First-principles data

Task: estimate the PBEsol+D3 result for a (100)-oriented ordered In0.5Al0.5Sb surface in P-4m2, No. 115 (film thickness 20.2 Å) (remark: doubtful: it includes the strain energy of another functional's geometry).
Answer: surface energy 0.7 J m-2